{"formula": "tetragonal Sr2Sb", "sg": "I4/mmm", "xc": "HSE06", "calculated E_gap [eV]": 0.00}
{"formula": "Ga3AlBAs5", "sg": "Imm2", "xc": "GFN1-xTB (tight binding)", "lowest ω_opt(Γ) (< 0 if imaginary) [cm^-1]": 37.21}
{"formula": "monoclinic ordered PbS0.25Te0.75", "sg": "C2/m", "xc": "r2SCAN", "lowest ω_opt(Γ) (< 0 if imaginary) [cm^-1]": -25.90}
{"formula": "rhombohedral AgCuF6", "sg": "R-3", "xc": "PBEsol+SOC", "remark": "doubtful: the run may have ended in a false, metastable or unconverged electronic or spin state", "calculated E_gap [eV]": 0.00}
{"formula": "LaMnFeSi2", "sg": "I-4m2", "xc": "HSE06", "mean atomic volume [A^3/atom]": 18.6}
{"formula": "HgMg3S3Se", "sg": "R3m", "xc": "HSE06", "lowest ω_opt(Γ) (< 0 if imaginary) [cm^-1]": 31.03}
{"formula": "Ti4Ru", "sg": "I4/m", "case": "on the lattice of Zr4Ru", "xc": "r²SCAN+SOC", "calculated E_gap [eV]": 0.00}
{"formula": "RuBiSe", "sg": "P21/c", "xc": "r2SCAN", "mean atomic volume [A^3/atom]": 21.2}
{"formula": "tetragonal CaRuO4", "sg": "I4_1/a", "case": "-0.5% biaxial strain in the (001) plane", "xc": "PBEsol", "remark": "doubtful: the gap is so narrow that the bands may be crossed or inverted", "calculated E_gap [eV]": 0.10}
{"formula": "tetragonal V8Pd", "sg": "I4/mmm", "xc": "PET-OMAD-S (machine-learned potential)", "lowest ω_opt(Γ) (< 0 if imaginary) [cm^-1]": 127.2}
{"formula": "cubic ordered Mg0.25Cd1.75C", "sg": "P-43m", "xc": "HISS", "calculated E_gap [eV]": 0.00}
{"formula": "rhombohedral CaHgO2", "sg": "R-3m", "xc": "HSE06", "calculated minimum direct energy gap [eV]": 4.314}
{"formula": "monoclinic Zn2Sn2AsBiSb2", "sg": "C2", "xc": "vdW-DF3-opt2", "calculated E_gap [eV]": 0.00}
{"formula": "hexagonal NaBrF2", "sg": "P6_3/mmc", "xc": "TM", "calculated minimum direct energy gap [eV]": 1.510}
{"formula": "monoclinic Sc6SbAs2Se3", "sg": "C2/m", "xc": "BEEF-vdW", "density of states within about 0.4 eV of the Fermi energy [states/eV per atom]": 0.493}
{"formula": "triclinic LiHSe", "sg": "P-1", "case": "on the lattice of InHSe", "xc": "HSE06+D3(BJ)", "lowest ω_opt(Γ) (< 0 if imaginary) [cm^-1]": -104.5}